{"formula": "Sc2InAlN4", "sg": "P4/mmm", "xc": "vdW-DF-cx", "θ_D from the mean sound velocity [K]": 746.8}